Computed values

| Compound | Space group | Case | Method | Remark | Result |
|---|---|---|---|---|---|
| Mg solute atom at the [1-10]-axis Σ11 symmetric tilt CSL boundary on the (332) plane of fcc Al | - | preferred segregation site, areal solute density 1/1.12 nm⁻² | r2SCAN | - | nearest Al neighbour distance from the Mg solute 2.85 Å; Bader charge on the Mg solute atom 1.53 e; magnesium solute atomic volume from Voronoi analysis 19.1 Å³ |
| alpha-quartz SiO2 | P3221 | C on Si's site next to S on O's site, charge +1, spin 1/2, about C1 symmetry, nucleus: S with 1 Si at 2.09 Å, part of the defect and with the most spin | PBEsol on HSE06 geometries | the isotropic part lacks core polarization | ³³S hfcc a_iso 10.0 MHz; uniaxial hyperfine constant (A∥ − a)/2 of sulfur-33 79.0 MHz |
| amorphous In-Ga-Zn-O (In:Ga:Zn = 1:4:1) | - | In atom (bonded to 5 O; to 6 O without the defect; 2.32 Å from the defect) at an O vacancy (charge 0; the missing O was bonded to 1 In, 2 Ga and 1 Zn; nearest metals Ga at 1.5 Å, Zn at 1.8 Å, In at 2.3 Å, Ga at 2.8 Å and Zn at 3.1 Å) | HSE06 on r2SCAN geometries | such values missed their lab check, which had only other elements; a learned potential made the glass | nuclear quadrupole interaction constant C_Q(¹¹⁵In) -224 MHz |
| bond-breaking step CH3OH* → CH3O* + hydrogen adatom on molybdenum (110) with a preadsorbed C6H6 density of 1.7 nm⁻² | - | surface cell area 1.75 nm² | optB88-vdW//rev-vdW-DF2 | not checked against measurements | reaction energy E_rxn, non-interacting separate adsorbates -1.55 eV |
| organosilica glass (SiCOH) with Si:CH3 = 3:1 (model composition Si30C10O55H30) | - | reaction Si-O + CH3OH → Si-OCH3 + H-O of one molecule with one Si-O bond, single 1.63 Å bond picked for low TS energy, attacked Si 4-fold coordinated by O, leaving O 2-fold coordinated by Si, bond angle at that O 126° | PBE0-D3(BJ) on r2SCAN+rVV10 geometries | the glass is a bond-switching model | calculated Γ-point band gap of the cell before the molecule is introduced 8.08 eV; calculated Γ-point band gap of the supercell in the pre-reaction complex 7.01 eV; calculated E_g(Γ) at the transition state 8.10 eV; calculated cell bandgap at the Γ point after the reaction 8.10 eV |
| non-crystalline In-Zn oxide of metal composition In:Zn = 1:2 | - | Zn atom (neighbours O at 1.88, 1.99 and 2.00 Å; H at 1.68 Å; nearest metal Zn at 2.80 Å; 1.68 Å from the defect) at an O vacancy with two H 4.3 Å away (charge 0; as two H on metals; the missing O was bonded to 4 In; the metals nearest to the vacant site are In at 2.2 Å, In at 2.7 Å, In at 2.7 Å, In at 2.9 Å and Zn at 3.0 Å) | LAK ΔSCF on r2SCAN geometries | not checked against measurements; a learned potential made the glass; includes a lasting rearrangement of the glass | XPS chemical shift ΔE_b of the Zn 2p level relative to its mean in the defect-free film -0.06 eV |
| bare Si(001)-2×1 surface | - | reaction GeH3CH3(g) → GeH2CH3* + H* (dissociative adsorption) at neighbouring atoms of two dimers in one row (bare Si and bare Si), 2.36 nm² surface cell | transition-state theory on rev-vdW-DF2//r2SCAN+rVV10 | r2SCAN+rVV10 missed its lab check on barriers | log10 k (s⁻¹) for barrier crossing from the adsorbed state, 400 °C 9.5; log10 k (s⁻¹) for barrier crossing from the adsorbed state, 600 °C 10.2 |
| reaction Ru(cyclo[C(C(CH3)2)CHCHC(CH3)CHCH])(tmm)* → Ru(tmm)* + cyclo[C(C(CH3)2)CHCHC(CH3)CHCH]* on Ru(0001) | - | tmm: trimethylenemethane | harmonic transition-state theory on rev-vdW-DF2 | this method missed its lab check on barriers; an adsorbate's ring lies on the surface, and has nearly left its metal | lg(k_fwd/s⁻¹) at 200 °C 4.0; lg(k_fwd/s⁻¹) at 300 °C 5.4; lg(k_fwd/s⁻¹) at 400 °C 6.4 |